1. SrLaCl5 in C2/c: HSE06 calculated smallest direct band-gap energy E<sub>g</sub>,dir 5.59 eV
2. Ba<sub>3</sub>GeO<sub>4</sub> in Pmn2<sub>1</sub>, No. 31: HSE06 calculated smallest direct band-gap energy E<sub>g</sub>,dir 3.59 eV